Within DFT (r2SCAN), monoclinic Ir2P3N (P21) is found to have a reciprocal of the direction-averaged inverse hole effective mass of 0.297 mₑ and a mixing enthalpy with respect to P21/c IrN2 and P21/c IrP2 of 128.5 meV/atom.

Within rVV10, monoclinic HfPt2S2Se4 (C2/m) is found to have a reciprocal of the direction-averaged inverse hole effective mass of 0.605 mₑ, a Hill shear modulus of 21.08 GPa, a VRH Young's modulus of 53.88 GPa and an isotropic Poisson ratio (VRH) of 0.278.

Within HLE16, tetragonal SnCd3Se4 (I-42m) is found to have a reciprocal of the direction-averaged inverse hole effective mass of 1.169 mₑ.

monoclinic Sr2Cu2In2Se3S3 (Cm) was studied in DFT (PBEsol) (remark: doubtful), where its reciprocal of the direction-averaged inverse hole effective mass equals 0.994 mₑ.

Within DFT (r2SCAN), monoclinic Al2B4SbPAs4 (Cm) is found to have a reciprocal of the direction-averaged inverse hole effective mass of 0.243 mₑ, a Hill shear modulus of 80.21 GPa, a VRH Young's modulus of 191.9 GPa, a highest phonon frequency at q = 0 for the cell used in the calculation of 646.7 cm⁻¹, a mixing enthalpy with respect to Imm2 AlB2PAs2 and Imm2 AlB2SbAs2 of 17.37 meV/atom and an isotropic Poisson ratio (VRH) of 0.196.

ZrSnPtS6 (Cm) was studied in optB88-vdW, where its reciprocal of the direction-averaged inverse hole effective mass equals 0.844 mₑ.

Within SOGGA, monoclinic Cu2HfS3 (C2/m) (remark: doubtful) is found to have a reciprocal of the direction-averaged inverse hole effective mass of 1.001 mₑ.

Within DFT (PBEsol), tetragonal LiAlS2 (I-42d) is found to have a reciprocal of the direction-averaged inverse hole effective mass of 0.701 mₑ.

Within DFT (PBEsol), cubic Ca6HfO8 (Fm-3m) is found to have a reciprocal of the direction-averaged inverse hole effective mass of 1.266 mₑ, a Hill shear modulus of 72.94 GPa, a VRH Young's modulus of 178.8 GPa, an elastic constant C11 of 205.2 GPa, an elastic constant C12 of 60.15 GPa and an elastic constant C44 of 73.23 GPa.

monoclinic In4Se3S (Pm) was studied in DFT-LDA, where its reciprocal of the direction-averaged inverse hole effective mass equals 0.132 mₑ.

Within DFT (r2SCAN), Fe8Si7Ge (R3) is found to have a reciprocal of the direction-averaged inverse hole effective mass of 3.603 mₑ and a mixing enthalpy with respect to P213 FeSi and P213 FeGe of 22.62 meV/atom.

Within PBEsol+U, monoclinic MgMnBi2S4Br2 (C2/m) (remark: not the ground state; doubtful) is found to have a reciprocal of the direction-averaged inverse hole effective mass of 0.938 mₑ.

Within DFT (r2SCAN), monoclinic SrCa3Ge2S8 (C2) is found to have a reciprocal of the direction-averaged inverse hole effective mass of 0.891 mₑ and a mixing enthalpy with respect to Fddd Ca2GeS4 and Fddd Sr2GeS4 of 2.521 meV/atom.

monoclinic YMoN3 (P21/m) was studied in TASK, where its reciprocal of the direction-averaged inverse hole effective mass equals 0.754 mₑ.

A sheet of trigonal CuI (P-3m1) (2 layers thick) was studied in r2SCAN+D3(BJ), where its reciprocal of the direction-averaged inverse hole effective mass equals 0.568 mₑ.

Within TASK, tetragonal MgAg2SiTe4 (I-42m) is found to have a reciprocal of the direction-averaged inverse hole effective mass of 0.369 mₑ.